Computed values

Formula  Symmetry  Functional  Remark  Result  measured
In (indium)  #225  PET-MAD-S 1.6 (machine-learned potential)  -  elastic constant C11 35.07 GPa; elastic constant C12 40.29 GPa; elastic constant C44 2.96 GPa  -
HgPbSSe  P3m1  PBE  -  elastic constant C11 44.43 GPa; elastic constant C12 28.74 GPa; elastic constant C13 29.73 GPa; elastic constant C33 45.52 GPa; elastic constant C44 -8.64 GPa  -
PdAu3Ag  #156  PET-OMat-S (machine-learned potential)  -  elastic constant C11 118.8 GPa; elastic constant C12 116.8 GPa; elastic constant C13 68.73 GPa; elastic constant C33 179.6 GPa; elastic constant C44 2.74 GPa  -
PbSnPAs  #160  PET-MAD-S 1.6+D3(BJ) (machine-learned potential)  -  elastic constant C11 69.28 GPa; elastic constant C12 22.94 GPa; elastic constant C13 6.96 GPa; elastic constant C33 25.32 GPa; elastic constant C44 -0.92 GPa  -
TiNi2Ag  #225  MACE-MPA-0 (machine-learned potential)  doubtful: the cell is unstable against strain in DFT  elastic constant C11 129.2 GPa; elastic constant C12 149.1 GPa; elastic constant C44 66.35 GPa  -
Cu (copper)  -  PBEsol  doubtful  elastic constant C11 204.3 GPa; isotropic Poisson ratio (VRH) 0.341; vL (polycrystal) 5.110 km/s  C11 168 GPa (fcc, single crystal, 298 K), Poisson's ratio 0.35 (fcc), longitudinal speed of sound 5 km/s (298 K)
PdCuIn  #156  MACE-MPA-0 (machine-learned potential)  -  elastic constant C11 198.8 GPa; elastic constant C12 101.5 GPa; elastic constant C13 72.39 GPa; elastic constant C33 165.0 GPa; elastic constant C44 30.63 GPa  -
TiCoCuPt  #99  PET-OMat-S (machine-learned potential)  -  elastic constant C11 135.4 GPa; elastic constant C12 217.7 GPa; elastic constant C13 149.6 GPa; elastic constant C33 252.6 GPa; elastic constant C44 72.19 GPa  -
La2NiCuSb4  #115  PET-OMat-S (machine-learned potential)  -  elastic constant C11 112.1 GPa; elastic constant C12 41.12 GPa; elastic constant C13 49.84 GPa; elastic constant C33 80.66 GPa; elastic constant C44 -54.61 GPa  -
Co3Ag3Sn2  #160  MACE-MPA-0 (machine-learned potential)  -  elastic constant C11 129.5 GPa; elastic constant C12 113.2 GPa; elastic constant C13 65.99 GPa; elastic constant C33 69.51 GPa; elastic constant C44 0.59 GPa  -
VO2  Fd-3m  CHGNet 0.3.0 (machine-learned potential)  -  elastic constant C11 -12.91 GPa; elastic constant C12 66.57 GPa; elastic constant C44 29.16 GPa  -
KNbSe3  #160  r2SCAN  doubtful: the cell is unstable against strain in DFT  elastic constant C11 69.56 GPa; elastic constant C12 34.67 GPa; elastic constant C13 22.92 GPa; elastic constant C33 57.50 GPa; elastic constant C44 -7.05 GPa  -
PbZnSSe  #156  PET-OMat-S (machine-learned potential)  -  elastic constant C11 53.93 GPa; elastic constant C12 25.05 GPa; elastic constant C13 26.23 GPa; elastic constant C33 55.68 GPa; elastic constant C44 -14.81 GPa  -
ordered PdGe0.25Si0.75  #146  PET-OMat-S (machine-learned potential)  -  elastic constant C11 179.4 GPa; elastic constant C12 112.2 GPa; elastic constant C13 113.2 GPa; elastic constant C33 147.7 GPa; elastic constant C44 0.10 GPa  -
Tl2InVF6  #225  PET-OMat-S (machine-learned potential)  -  elastic constant C11 61.36 GPa; elastic constant C12 21.55 GPa; elastic constant C44 -23.80 GPa  -
MnPtTe2  P-3m1  MACE-MPA-0 (machine-learned potential)  -  elastic constant C11 70.41 GPa; elastic constant C12 55.79 GPa; elastic constant C13 44.77 GPa; elastic constant C33 114.6 GPa; elastic constant C44 6.08 GPa  -